Calculated properties

- InP, Sn substitutional on P (Sn<sub>P</sub>), 1×10²⁰ cm⁻³ of defects in the -1 charge state, neglecting phonon-carrier scattering: r2SCAN + T-matrix and Boltzmann transport (remark: this method missed its lab check on dopants that give free carriers) lattice thermal conductivity at 300 K (with only the defect's mass change) 34.0 W/(m K)